1. Mo in place of one Si atom in the top plane of the Si-terminated Mo3Si(110) surface: rev-vdW-DF2 perpendicular height of molybdenum measured from the outermost atoms of the clean surface 0.17 Å, Mo offset from the lattice site 0.23 Å, distance between Mo and its nearest Mo neighbour 2.56 Å, Bader effective charge of Mo -0.11 e, Δr_max (host atoms) 0.10 Å